Simulation summary

DFT (r2SCAN) run on KGa3 [I-4m2] finished: elastic stiffness constant C11 = 89.6 GPa, elastic stiffness constant C12 = 7.9 GPa, elastic stiffness constant C13 = 17.3 GPa, elastic stiffness constant C33 = 90.7 GPa, elastic stiffness constant C44 = 26.0 GPa, elastic stiffness constant C66 = 10.9 GPa
DFT (r2SCAN) run on Ga3AgLa3 [#12] finished: elastic stiffness constant C44 = 37.4 GPa, elastic stiffness constant C55 = 17.2 GPa, elastic stiffness constant C66 = 23.0 GPa, elastic stiffness constant C15 = -0.5 GPa, elastic stiffness constant C25 = -2.5 GPa, elastic stiffness constant C35 = 4.3 GPa